## SbAl4PAs4 (space group Imm2), at 4 GPa
r2SCAN+rVV10 results
density of states within about 0.2 eV of the Fermi energy: 0.261 states/eV per atom

## Ca2Ir4LiSi3 (space group P-4m2)
vdW-DF3-opt2 results
density of states within about 0.2 eV of the Fermi energy: 0.342 states/eV per atom

## In3Al2N2As3 (space group R3m), +2.4% biaxial strain in the (0001) plane, other dimensions held
PBEsol results
density of states within about 0.2 eV of the Fermi energy: 0.081 states/eV per atom
total energy per atom referenced to zero strain: 12.47 meV atom⁻¹
mean biaxial stress (tension positive): 3.921 GPa

## InP3N4 (space group No. 8)
r2SCAN-L results
density of states within about 0.2 eV of the Fermi energy: 0.096 states/eV per atom

## Ni2B (space group No. 140), shear strain of +6.75% between the [001] and [100] directions
r2SCAN results
density of states within about 0.2 eV of the Fermi energy: 0.580 states/eV per atom
total energy per atom referenced to zero strain: 12.10 meV atom⁻¹
shear stress: 6.818 GPa

## Ca2AgHgAs2 (space group P-6m2)
HSE06 results
density of states within about 0.2 eV of the Fermi energy: 0.187 states/eV per atom

## MoN (space group No. 194), -1.5% biaxial strain in (11-20), no Poisson relaxation
PBEsol results
density of states within about 0.2 eV of the Fermi energy: 0.361 states/eV per atom
total energy per atom referenced to zero strain: 13.67 meV atom⁻¹
mean biaxial stress (tension positive): -15.47 GPa

## Y2Ni4AlGe3 (space group No. 115)
vdW-DF-cx results
density of states within about 0.2 eV of the Fermi energy: 0.615 states/eV per atom

## BaCa2Al (space group No. 63)
SCAN results
density of states within about 0.2 eV of the Fermi energy: 0.952 states/eV per atom

## Nb5Ta4Co (space group No. 123), in the unit cell of Nb5Mo4Co
r2SCAN results
density of states within about 0.2 eV of the Fermi energy: 1.110 states/eV per atom

## Hf2CrNi (space group No. 123), in the unit cell of Hf2CrPt
HSE06 results
density of states within about 0.2 eV of the Fermi energy: 0.700 states/eV per atom
electron spin polarization in an energy window around EF: -6.22 %
largest atomic spin magnetic moment: 3.494 μB

## LaYFe2CGe2 (space group Cm), +1% uniaxial strain along [100]
optB88-vdW results
density of states within about 0.2 eV of the Fermi energy: 0.559 states/eV per atom

## PdPt2NiGe2 (space group No. 156)
OFR2 results
density of states within about 0.2 eV of the Fermi energy: 0.379 states/eV per atom

## MnCoPd2Ni2 (space group No. 10), uniaxial [010] strain of +0.75%
HISS results
remark: doubtful: the cell isn't fully relaxed
density of states within about 0.2 eV of the Fermi energy: 0.237 states/eV per atom
electron spin polarization in an energy window around EF: -20.86 %
largest atomic spin magnetic moment: 4.351 μB
total energy per atom referenced to zero strain: -52.47 meV atom⁻¹
uniaxial stress (tension positive): 0.210 GPa

## Zr3Pt (space group No. 63)
PBEsol results
density of states within about 0.2 eV of the Fermi energy: 0.987 states/eV per atom
Voigt–Reuss–Hill shear modulus: 36.10 GPa
polycrystalline Young's modulus (Hill): 98.41 GPa
ν (Hill average): 0.363
polycrystalline longitudinal sound velocity: 4.207 km/s
transverse wave speed cT in a polycrystalline solid: 1.952 km/s

## PtAlNi (space group P3m1)
N12 results
density of states within about 0.2 eV of the Fermi energy: 0.712 states/eV per atom